First-principles data

Task: estimate the PBEsol (partly with r²SCAN force constants) + T-matrix and Boltzmann transport result for nitrogen at an interstitial site (Nᵢ) in 3C-silicon carbide (neutral, 1 unpaired electron, 1e20 defects/cm³) (remark: the same calculation in r2SCAN missed its lab check; leaves out scattering by the defect's spin or reorientation; may not be converged in the phonon mesh; from a small supercell, whose images affect the defect strongly; rough, as its distortion may be an artifact of one k-point).
Answer: kL (T = 200 K) 272 W/m·K, kL (T = 400 K) 156 W/m·K and kL (T = 600 K) 111 W/m·K

Q: What does PBE0-D3(BJ)//ωB97X-D3(BJ) give for the gas-phase ion-pair formation e⁻ + ZrCl2(OtBu) → ZrCl(OtBu)⁺ + Cl⁻ + e⁻ (remark: not checked against measurements)?
A: The thermochemical reaction threshold ΔE(0 K) is 8.05 eV.

Q: What does r²SCAN ΔSCF on r²SCAN+rVV10 geometries give for a C atom (bonded to N and 2 C, and to Mo of the surface; C-N 1.40 Å, C-C 1.41 to 1.45 Å, C-surface Mo 2.19 Å) of intact adsorbed benzotriazole on bare Mo(110) surface (coverage 0.89 per nm²) (remark: its lab check passed, but had no case like this)?
A: The C 1s binding energy (referenced to the Fermi level, calibrated to one measured line) is 285.42 eV.

Q: What does r2SCAN give for an O atom (bonded to 2 Ga and 1 Zn; 3.34 Å from the defect) at an O vacancy (charge 0; the missing O was bonded to 2 Ga and 1 Zn; nearest metals Ga at 1.4 Å, Ga at 1.6 Å, Zn at 2.2 Å, Ga at 3.3 Å and In at 3.3 Å) in low-density amorphous InGaZnO₄ (5.24 g/cm³) (remark: not checked against measurements; a learned potential made the glass; with the core hole its sign may differ)?
A: The initial-state O 1s core-level binding energy shift relative to the O average in the defect-free film is 0.30 eV and the defect-induced initial-state shift in the O 1s binding energy of the same atom is -0.01 eV.